Q: What does rVV10 give for tetragonal ordered Nb2Te0.75S0.25 [I4mm, no. 107]?
A: The DOS near E_F (about ±0.4 eV) is 0.684 states/eV per atom, the G_H is 30.35 GPa, the Hill-averaged Young's modulus is 78.80 GPa, the maximum zone-centre vibrational frequency of the computational cell is 297.2 cm⁻¹, the alloy formation enthalpy from the P4/nmm parent compounds Nb2Te and Nb2S is 3.332 meV atom⁻¹ and the Poisson's ratio from the Hill-averaged bulk and shear moduli is 0.298.

Task: estimate the r²SCAN+SOC result for tetragonal SrInN [P4/nmm, no. 129].
Answer: DOS near E_F (about ±0.4 eV) 0.152 states/eV per atom

Q: What does SG4 give for Pt3Sn4 [C2/m]?
A: The DOS near E_F (about ±0.4 eV) is 0.339 states/eV per atom.

Q: What does mTASK give for monoclinic Ca2Pt2Cd [C2/m, no. 12]?
A: The DOS near E_F (about ±0.4 eV) is 0.349 states/eV per atom.

Task: estimate the optB86b-vdW result for triclinic Cu2Pb3GeAs6 [P1, no. 1].
Answer: DOS near E_F (about ±0.4 eV) 0.252 states/eV per atom

Task: estimate the HSEsol result for monoclinic CuInTe2 [Cm, no. 8].
Answer: DOS near E_F (about ±0.4 eV) 0.049 states/eV per atom

Q: What does PBEsol+SOC give for trigonal Ir2Ni [P-3m1, no. 164]?
A: The DOS near E_F (about ±0.4 eV) is 1.342 states/eV per atom, the highest spin magnetic moment among all atomic sites is 0.069 μB and the maximum absolute m_orb over all atomic sites is 0.008 μB.

Task: estimate the DFT (PBEsol) result for trigonal HfTa4NbC6 [P3m1, no. 156].
Answer: DOS near E_F (about ±0.4 eV) 0.300 states/eV per atom, G_H 226.9 GPa, Hill-averaged Young's modulus 551.8 GPa, second-order elastic constant C11 611.9 GPa, second-order elastic constant C12 159.6 GPa and second-order elastic constant C13 199.1 GPa

Q: What does r²SCAN+D3(BJ)-ATM give for monoclinic YLu3Sb2Te2 [Cm, no. 8]?
A: The DOS near E_F (about ±0.4 eV) is 0.375 states/eV per atom and the alloy formation enthalpy from the R-3m parent compounds Y2SbTe and Lu2SbTe is 0.005 meV atom⁻¹.

Q: What does DFT (PBEsol) give for rhombohedral ZrRh3 [R-3m, no. 166]?
A: The DOS near E_F (about ±0.4 eV) is 0.899 states/eV per atom and the maximum zone-centre vibrational frequency of the computational cell is 228.6 cm⁻¹.

Q: What does HSE06 hybrid DFT give for Ti6Zn4AlCd [C2/m]?
A: The DOS near E_F (about ±0.4 eV) is 0.404 states/eV per atom, the spin polarisation near the Fermi level is 12.06 % and the highest spin magnetic moment among all atomic sites is 0.912 μB.

Task: estimate the DFT (PBEsol) result for trigonal ordered Sn1.25Si0.75Pb [P3m1, no. 156] (on the lattice of Sn5Ge4Si3).
Answer: DOS near E_F (about ±0.4 eV) 0.206 states/eV per atom

Q: What does r2SCAN meta-GGA give for cubic Ti3Pd [Pm-3n, no. 223]?
A: The DOS near E_F (about ±0.4 eV) is 1.244 states/eV per atom and the maximum zone-centre vibrational frequency of the computational cell is 292.4 cm⁻¹.

Task: estimate the rev-vdW-DF2 result for rhombohedral TaSe2 [R-3m, no. 166].
Answer: DOS near E_F (about ±0.4 eV) 0.493 states/eV per atom

Q: What does DFT-LDA give for rhombohedral ordered Sn1.5Ge1.5Pb [R3m, no. 160]?
A: The DOS near E_F (about ±0.4 eV) is 0.106 states/eV per atom.

Q: What does DFT-LDA give for MnFeAuC [P2/m]?
A: The DOS near E_F (about ±0.4 eV) is 0.698 states/eV per atom, the spin polarisation near the Fermi level is -41.45 % and the highest spin magnetic moment among all atomic sites is 2.330 μB.

Q: What does vdW-DF2 give for Nb6Pt3CuNi2 [C2/m]?
A: The DOS near E_F (about ±0.4 eV) is 0.846 states/eV per atom and the alloy formation enthalpy from the P4/mmm parent compounds Nb2PtNi and Nb2PtCu is -1.206 meV atom⁻¹.

Q: What does LDA (VWN) give for tetragonal VWMo2Si8 [P4/mmm, no. 123]?
A: The DOS near E_F (about ±0.4 eV) is 0.240 states/eV per atom.

Task: estimate the HSE06 hybrid DFT result for MgMnPt2 [Pmmm] (+2.25% uniaxial strain along [110]).
Answer: DOS near E_F (about ±0.4 eV) 0.205 states/eV per atom, maximum zone-centre vibrational frequency of the computational cell 294.4 cm⁻¹, highest spin magnetic moment among all atomic sites 4.435 μB and uniaxial tensile stress (negative in compression) 3.276 GPa

Q: What does r²SCAN+SOC give for LuPd2Au [C2/m]?
A: The DOS near E_F (about ±0.4 eV) is 0.199 states/eV per atom.

Q: What does SCAN+rVV10 give for rhombohedral Cd2Cu5O7 [R3m, no. 160]?
A: The DOS near E_F (about ±0.4 eV) is 0.852 states/eV per atom.

Task: estimate the AM05 result for monoclinic ordered Ba0.5Sr0.5Au2 [C2/m, no. 12].
Answer: DOS near E_F (about ±0.4 eV) 0.368 states/eV per atom

Q: What does vdW-DF3-opt2 give for hexagonal Al2InP3 [P6_322, no. 182]?
A: The DOS near E_F (about ±0.4 eV) is 0.323 states/eV per atom and the alloy formation enthalpy from the P63/mmc parent compounds AlP and InP is 80.15 meV atom⁻¹.

Task: estimate the HISS result for TaVCu6Zn4 [I4/mmm].
Answer: DOS near E_F (about ±0.4 eV) 0.312 states/eV per atom and maximum zone-centre vibrational frequency of the computational cell 270.3 cm⁻¹

Q: What does WC give for trigonal TiCoS2 [P-31m, no. 162]?
A: The DOS near E_F (about ±0.4 eV) is 0.927 states/eV per atom, the spin polarisation near the Fermi level is -2.06 % and the highest spin magnetic moment among all atomic sites is 1.665 μB.

Q: What does OFR2 give for tetragonal Ba3W2N6 [I4/mmm, no. 139]?
A: The DOS near E_F (about ±0.4 eV) is 0.138 states/eV per atom.

Task: estimate the AM05 result for trigonal HgBiSb [P3m1, no. 156].
Answer: DOS near E_F (about ±0.4 eV) 0.394 states/eV per atom, maximum zone-centre vibrational frequency of the computational cell 126.7 cm⁻¹ and alloy formation enthalpy from the P-3m1 parent compounds HgSb2 and HgBi2 -0.643 meV atom⁻¹

Q: What does optB88-vdW give for trigonal ordered HfS0.4Se1.2Te0.4 [P3m1, no. 156]?
A: The DOS near E_F (about ±0.4 eV) is 0.210 states/eV per atom.

Task: estimate the DFT (PBEsol) result for tetragonal ZnPbSb2 [I-42d, no. 122].
Answer: DOS near E_F (about ±0.4 eV) 0.202 states/eV per atom and maximum zone-centre vibrational frequency of the computational cell 199.4 cm⁻¹

Q: What does r²SCAN+SOC give for orthorhombic Hf2ZrGa3Al6 [Fmmm, no. 69] (-0.8% biaxial strain in the (001) plane)?
A: The DOS near E_F (about ±0.4 eV) is 0.289 states/eV per atom, the energy difference ΔE with respect to the unstrained lattice is 2.092 meV atom⁻¹ and the mean in-plane stress σ_∥ (positive = tensile) is -2.502 GPa.

Q: What does HSE06 hybrid DFT give for triclinic ordered Hf0.5Ti0.5Ta4Mo [P-1, no. 2]?
A: The DOS near E_F (about ±0.4 eV) is 0.907 states/eV per atom and the alloy formation enthalpy from the C2/m parent compounds TiTa4Mo and HfTa4Mo is 5.857 meV atom⁻¹.

Q: What does r²SCAN+D3(BJ) give for trigonal NbSn3S2Se6 [P3m1, no. 156]?
A: The DOS near E_F (about ±0.4 eV) is 0.415 states/eV per atom.